DFT results

Compound; Space group; Case; Method; Electronic DOS in a window of about ±0.2 eV centered on the Fermi energy [states/eV per atom]
orthorhombic PdIn2 intermetallic; #70; (010) slab, thickness t = 9.8 Å; r²SCAN; 0.354